Computed values

When antisite Tb on the Rb sublattice in trigonal Rb2TbYO4 (P-3m1, trigonal) is calculated with r2SCAN with HSE06 band edges, the E_ZPL (hole capture, initial charge +1) is 4.32 eV, the reorganization energy for hole capture by the q = +1 defect is 1.29 eV, the mean phonon energy E_ph for capture of a hole by the +1 charge state is 39 meV, the lower bound on the Huang–Rhys factor S for hole capture in charge state +1 is 33.3, the classical activation barrier to radiationless hole capture at a centre of charge +1 is 1.77 eV and the emission peak energy for radiative hole capture in charge state +1 is 3.03 eV.
We ran r2SCAN+rVV10 with HSE06 band edges on the Ga vacancy in cubic ordered Ga0.75Al0.25Sb (P-43m, cubic) (remark: further charges may be stable) and found that its zero-phonon line for electron capture in charge state -2 is 0.58 eV, its relaxation energy for electron capture in charge state -2 is 0.19 eV, its average phonon energy for electron capture in charge state -2 is 18 meV, its lower limit on the Huang–Rhys factor for electron capture by a center of charge -2 is 10.3, its classical energy barrier to non-radiative electron capture by the defect in charge state -2 is 0.21 eV and its peak photon energy emitted if electron capture by the -2 charge state is radiative is 0.39 eV.
When Sb-site O in cubic ordered Ga0.25Al0.75Sb (P-43m, cubic) is calculated with r2SCAN+rVV10 with HSE06 band edges (remark: further charges may be stable), the zero-phonon line for electron capture in charge state 0 is 0.58 eV, the relaxation energy for electron capture in charge state 0 is 0.55 eV, the average phonon energy for electron capture in charge state 0 is 15 meV, the lower limit on the Huang–Rhys factor for electron capture by a center of charge 0 is 36.5 and the classical energy barrier to non-radiative electron capture by the defect in charge state 0 is 0.00 eV.
When Ge-site Pm in monoclinic BaGeSiS4 (P21/m, monoclinic) is calculated with r2SCAN+rVV10 with HSE06 band edges, the E_ZPL (hole capture, initial charge 0) is 2.66 eV, the reorganization energy for hole capture by the q = 0 defect is 0.85 eV, the mean phonon energy E_ph for capture of a hole by the 0 charge state is 32 meV, the lower bound on the Huang–Rhys factor S for hole capture in charge state 0 is 26.9, the classical activation barrier to radiationless hole capture at a centre of charge 0 is 0.96 eV and the emission peak energy for radiative hole capture in charge state 0 is 1.81 eV.
We ran r2SCAN with HSE06 band edges on O-site F in NASICON-type RbSn2(PO4)3 (18f site at (0.03, 0.83, 0.1)) and found that its E_ZPL (hole capture, initial charge 0) is 4.53 eV, its reorganization energy for hole capture by the q = 0 defect is 1.72 eV, its mean phonon energy E_ph for capture of a hole by the 0 charge state is 75 meV, its classical activation barrier to radiationless hole capture at a centre of charge 0 is 1.15 eV, its emission peak energy for radiative hole capture in charge state 0 is 2.81 eV and its luminescence band width at room temperature for capture of a hole by the defect with charge 0 is 0.89 eV.
We ran r2SCAN+rVV10 with HSE06 band edges on a native Dy interstitial in triclinic DyPSe3S (P-1, triclinic) (remark: further charges may be stable) and found that its zero-phonon line for electron capture in charge state +3 is 1.47 eV, its relaxation energy for electron capture in charge state +3 is 0.29 eV, its average phonon energy for electron capture in charge state +3 is 18 meV, its lower limit on the Huang–Rhys factor for electron capture by a center of charge +3 is 16.6, its classical energy barrier to non-radiative electron capture by the defect in charge state +3 is 1.19 eV and its peak photon energy emitted if electron capture by the +3 charge state is radiative is 1.18 eV.
We ran r2SCAN with HSE06 band edges on the Sr vacancy in orthorhombic Ba2SrO3 (Immm, orthorhombic) (remark: further charges may be stable) and found that its zero-phonon line for electron capture in charge state -1 is 2.66 eV, its relaxation energy for electron capture in charge state -1 is 0.57 eV, its average phonon energy for electron capture in charge state -1 is 35 meV, its lower limit on the Huang–Rhys factor for electron capture by a center of charge -1 is 16.1, its classical energy barrier to non-radiative electron capture by the defect in charge state -1 is 1.92 eV and its peak photon energy emitted if electron capture by the -1 charge state is radiative is 2.09 eV.
When Ga-site Si in orthorhombic Ga3Al2P3S3 (Pmm2, orthorhombic) (1a site at (0, 0, 0)) is calculated with r2SCAN with HSE06 band edges (remark: further charges may be stable), the E_ZPL (hole capture, initial charge -1) is 2.46 eV, the reorganization energy for hole capture by the q = -1 defect is 1.18 eV, the mean phonon energy E_ph for capture of a hole by the -1 charge state is 21 meV, the lower bound on the Huang–Rhys factor S for hole capture in charge state -1 is 56.4, the classical activation barrier to radiationless hole capture at a centre of charge -1 is 0.35 eV and the emission peak energy for radiative hole capture in charge state -1 is 1.28 eV.
When Au on Sn's site in rutile SnO2 (P42/mnm) is calculated with DD-RSH-CAM (remark: further charges may be stable), the E_ZPL (hole capture, initial charge 0) is 2.51 eV, the reorganization energy for hole capture by the q = 0 defect is 1.25 eV, the mean phonon energy E_ph for capture of a hole by the 0 charge state is 62 meV, the lower bound on the Huang–Rhys factor S for hole capture in charge state 0 is 20.1, the classical activation barrier to radiationless hole capture at a centre of charge 0 is 0.32 eV and the emission peak energy for radiative hole capture in charge state 0 is 1.26 eV.
When the In vacancy in monoclinic Li4InAsO6 (C2, monoclinic) is calculated with r2SCAN with HSE06 band edges (remark: further charges may be stable), the zero-phonon line for electron capture in charge state -2 is 2.38 eV, the relaxation energy for electron capture in charge state -2 is 1.56 eV, the average phonon energy for electron capture in charge state -2 is 64 meV, the lower limit on the Huang–Rhys factor for electron capture by a center of charge -2 is 24.4, the classical energy barrier to non-radiative electron capture by the defect in charge state -2 is 0.11 eV and the peak photon energy emitted if electron capture by the -2 charge state is radiative is 0.82 eV.
We ran r2SCAN+rVV10 with HSE06 band edges on S-site N in orthorhombic ordered BaSe0.8S0.2 (Immm, orthorhombic) and found that its E_ZPL (hole capture, initial charge -1) is 1.76 eV, its reorganization energy for hole capture by the q = -1 defect is 0.63 eV, its mean phonon energy E_ph for capture of a hole by the -1 charge state is 15 meV, its lower bound on the Huang–Rhys factor S for hole capture in charge state -1 is 42.0, its classical activation barrier to radiationless hole capture at a centre of charge -1 is 0.51 eV and its emission peak energy for radiative hole capture in charge state -1 is 1.14 eV.
When a native N interstitial in orthorhombic ordered In0.5Al0.5N (Pmc21, orthorhombic) is calculated with r2SCAN with HSE06 band edges, the E_ZPL (hole capture, initial charge 0) is 1.84 eV, the reorganization energy for hole capture by the q = 0 defect is 0.91 eV, the emission peak energy for radiative hole capture in charge state 0 is 0.92 eV and the luminescence band width at room temperature for capture of a hole by the defect with charge 0 is 0.69 eV.
When Cs vacancy in Cs(NH3)NH2 (Pnma) is calculated with r2SCAN with HSE06 band edges (remark: further charges may be stable), the zero-phonon line for electron capture in charge state 0 is 2.28 eV, the relaxation energy for electron capture in charge state 0 is 1.11 eV, the average phonon energy for electron capture in charge state 0 is 79 meV, the classical energy barrier to non-radiative electron capture by the defect in charge state 0 is 0.30 eV, the peak photon energy emitted if electron capture by the 0 charge state is radiative is 1.17 eV and the FWHM at room temperature of the luminescence from electron capture by a centre of charge 0 is 0.73 eV.
We ran DD-RSH-CAM on Al on Ti's site in HfTiO4 (P-1) and found that its zero-phonon line for electron capture in charge state 0 is 4.11 eV, its relaxation energy for electron capture in charge state 0 is 1.56 eV, its average phonon energy for electron capture in charge state 0 is 52 meV, its lower limit on the Huang–Rhys factor for electron capture by a center of charge 0 is 30.0, its classical energy barrier to non-radiative electron capture by the defect in charge state 0 is 1.04 eV and its peak photon energy emitted if electron capture by the 0 charge state is radiative is 2.55 eV.
When Li on Mg's site in Mg2CdSe3 (Cc) (site 4a at 0 0.08 0) is calculated with r2SCAN+rVV10 with HSE06 band edges, the zero-phonon line for electron capture in charge state 0 is 2.13 eV, the relaxation energy for electron capture in charge state 0 is 0.64 eV, the average phonon energy for electron capture in charge state 0 is 25 meV, the lower limit on the Huang–Rhys factor for electron capture by a center of charge 0 is 25.6, the classical energy barrier to non-radiative electron capture by the defect in charge state 0 is 0.86 eV and the peak photon energy emitted if electron capture by the 0 charge state is radiative is 1.49 eV.
When F on O's site in SbOF3 (P-1) (site 2i at 0.03 0.77 0.68) is calculated with r2SCAN+rVV10 with HSE06 band edges, the E_ZPL (hole capture, initial charge -1) is 3.27 eV, the reorganization energy for hole capture by the q = -1 defect is 1.37 eV, the mean phonon energy E_ph for capture of a hole by the -1 charge state is 42 meV, the classical activation barrier to radiationless hole capture at a centre of charge -1 is 0.66 eV, the emission peak energy for radiative hole capture in charge state -1 is 1.90 eV and the luminescence band width at room temperature for capture of a hole by the defect with charge -1 is 0.69 eV.